Calculated properties

MgVO2 (I41/amd) was studied in r2SCAN+U, where its bulk modulus equals 177 GPa.
Within r2SCAN+rVV10, Al2MgTeSe3 (Pnma, no. 62) is found to have a bulk modulus of 55 GPa.